Simulation summary

* Σ3 (112)[1-10] symmetric tilt CSL boundary in CsCl-type RhAl with Rh substituted by Ta, most open Rh substitutional site, solute coverage 1/0.87 nm⁻²: r²SCAN (remark: not checked against measurements) solute segregation energy, referenced to a substitutional site in bulk RhAl (negative values favour segregation) -1.19 eV